Computed values

compound, space group, theory, result
ordered InAs0.5P0.5, P-4m2, r²SCAN+rVV10, "effective mass of holes in the a–b plane 0.44 m₀; m*h,∥c 0.45 m₀"
Ag1 Bi1 K1 Rb1, Amm2, r²SCAN+rVV10, "mh* (∥ a) 2.2 m₀; m*h,∥c 2.4 m₀; effective mass of holes in the b direction 3.2 m₀"
I4 O1 Rb1 Ta1, C2, r²SCAN+rVV10, effective mass of holes in the b direction 0.36 m₀; m*h (13° off [101]) 3.4 m₀; m*h (18° off [10−1]) 13 m₀
Cs2LiMnO4, Cmc21, r²SCAN+U, mh* (∥ a) 3.0 m₀; effective mass of holes in the b direction 14 m₀
C15H13Br2MnN3, P-1, r²SCAN+rVV10, effective hole mass along a direction tilted 11° from the normal to the b–c plane 46 m₀
Cs3 La1 O9 U2, P-3m1, r²SCAN, "effective mass of holes in the a–b plane 1.2 m₀; m*h,∥c 1.2 m₀"
Rb3LaBi2S6, C2/m, r²SCAN+rVV10, mh at 2° to [100] 1.2 m₀; effective mass of holes in the b direction 1.3 m₀; hole effective mass at 2 degrees from the direction perpendicular to the ab plane 27 m₀
Cs1 Li1 Po2 Zn1, I-4m2, r²SCAN+rVV10, "effective mass of holes in the a–b plane 0.63 m₀; m*h,∥c 4.2 m₀"
Br6 Cs1 Pu1 Sc1, C2, r²SCAN+rVV10, mh* (∥ a) 31 m₀
NH4Eu(SO4)2, P21/c, r²SCAN+rVV10, hole effective mass at 2 degrees from the direction perpendicular to the ab plane 8.8 m₀; effective mass of holes in the b direction 20 m₀; mh at 2° to [100] 47 m₀
Br1 Cl2 Cs3, P-3m1, r²SCAN+rVV10, effective mass of holes in the a–b plane 12 m₀
LaBi2TaO7, Imma, r²SCAN, "mh* (∥ a) 1.5 m₀; effective mass of holes in the b direction 2.3 m₀; m*h,∥c 17 m₀"
Cd4TeS3, R3m, r²SCAN+rVV10, effective mass of holes in the a–b plane 0.49 m₀
F2 Fe2 O1 S2 Sr2, I4/mmm, r²SCAN, effective mass of holes in the a–b plane 3.5 m₀
Rb-struvite (RbMgPO4·6H2O), -, r²SCAN+rVV10, "effective mass of holes in the b direction 9.0 m₀; m*h,∥c 42 m₀"
Bi1 F11 Y2, Ibam, r²SCAN, mh* (∥ a) 16 m₀; effective mass of holes in the b direction 24 m₀